r2SCAN+rVV10 predicts that Nd2Te5 (space group Cmcm) has an interband ε2 (3 eV) of 7.4 and an interband ε2 (5 eV) of 10. DFT (r2SCAN) predicts that EuPtIn4 (space group Cmcm) has a volume of 23.9 Å³/atom. DFT (r2SCAN) gives RuCr₂V₃ (space group P4/mmm) a formation energy of -0.19 eV/atom. DFT (r2SCAN) predicts that AgRuSbO6 (space group C2/c) has an elastic constant (C11) of 229 GPa, an elastic constant (C12) of 127 GPa, an elastic constant (C13) of 60.5 GPa, an elastic constant (C22) of 270 GPa, an elastic constant (C23) of 63.4 GPa and an elastic constant (C33) of 113 GPa. DFT (r2SCAN) gives CuCoSb₂ (space group P3̄m1) a plasma frequency of 5.33 eV, a rms Fermi velocity of 5.46 ×10⁵ m/s, a resistivity times mean free path of 10.3 ×10⁻¹⁶ Ω m², a lowest plasma frequency of 4.16 eV, a highest plasma frequency of 5.82 eV and a resistivity times mean free path along best axis of 8.78 ×10⁻¹⁶ Ω m². DFT (r2SCAN) predicts that PtAc₂RaO₅ (space group P4/mbm) has a mean electron effective mass of 0.76 m_e. DFT (r2SCAN) predicts that OsRbCsF₆ (space group P312) has an other spins edge below the valence band top of 0.61 eV and an other spins edge above the conduction band bottom of 2.15 eV. DFT (r2SCAN) gives W₂Ta (space group C2/m) a unscreened plasma energy of free electrons of 6.51 eV, a least unscreened plasma energy over polarisations of 6.05 eV, a plasmonic quality −ε1/ε2 at 633 nm of 0.08, a sunlight absorbed by an opaque piece of 37 %, a daylight through a 10 nm film of 21 % and a width of hyperbolic range of 0.00 eV.